DFT results

monoclinic O₂Zr (P2₁/c, #14), Agᵢ center | DD-RSH-CAM (remark: a lower state may be missing; less sure for a partly filled d or f shell; this method missed its lab check) | ε(3+/2+) − Ev: 1.74 eV | Ec − ε(3+/2+): 4.55 eV | ε(2+/+) − Ev: 2.18 eV | Ec − ε(2+/+): 4.11 eV | ε(+/-) − Ev: 5.38 eV | Ec − ε(+/-): 0.91 eV
wurtzite AlN co-doped with 12.5% Mg and 12.5% Hf on the cation sublattice, with the dopants filling adjacent basal planes one after another, Al₃₆Mg₆Hf₆N₄₈ supercell, zero stress, monodomain | HSE06 (remark: the same calculation in r2SCAN+rVV10 missed its lab check) | piezoelectric charge coefficient (d33): 6.0 pm/V | piezoelectric charge coefficient (d31): -2.5 pm/V | piezoelectric charge coefficient (d15): -5.3 pm/V | piezoelectric strain coefficient d33,f of a laterally clamped film, along c: 4.17 pm/V